ordered Ba1.5Sr0.5Ca2Bi2S [Amm2] / HSE06 / excess enthalpy over a mechanical mixture of I4/mmm Sr2Ca2Bi2S and I4/mmm Ba2Ca2Bi2S 1.970 meV per atom